Simulation summary

Compound, Space group, Theory, B0 [GPa]
Rb8Na4Bi3As, Imm2, DFT-r2SCAN, 13
Ta6PdRhPt4, I4/mmm, DFT-r2SCAN, 256
ZrIBr, Cm, rVV10, 27
Ni2Nb4S8TeSe3, P1, rVV10, 41
MnTiF6, Fm-3m, MACE-MPA-0 (machine-learned potential), 89
Co2Pt3Ni4, C2/m, PET-OMat-S (machine-learned potential), 193
Ti4C2SnPb, P2/m, PET-MAD-S 1.6 (machine-learned potential), 116
CrTiZrN3, I4mm, PET-OMat-S (machine-learned potential), 225
TlHgInBrCl5, P1, DFT-PBEsol, 18
SrPdP, P63/mmc, PET-MAD-S 1.6 (machine-learned potential), 76
Ru3Rh3Co2, R-3m, DFT-PBEsol, 285
Cu2GeSe3, Cmc21, MACE-MPA-0 (machine-learned potential), 55
Sr2SbAsO6, C2/m, SevenNet-l3i5 (machine-learned potential), 132
InSbSe, Pm, rVV10, 22
V3WRu2, Cmmm, PET-OMat-S (machine-learned potential), 236
Cr2Al3, P4132, DFT-PBEsol, 158
ScZr3In3, P63/m, DFT-PBEsol, 89
GaAl2PSb2, Imm2, DFT-r2SCAN, 63
Mo5S7SeTe2, Cm, SevenNet-l3i5+D3(BJ) (machine-learned potential), 63
YCu2O4, I41/a, MACE-MPA-0 (machine-learned potential), 148
Co4Ni3, P63/m, DFT-PBEsol, 237
LaPtAuAl2, P4/nmm, DFT-PBEsol, 116
YScCu2O4, P-3m1, MACE-MPA-0+D3(BJ) (machine-learned potential), 125
Li3Ca2Sc3, Amm2, DFT-r2SCAN, 26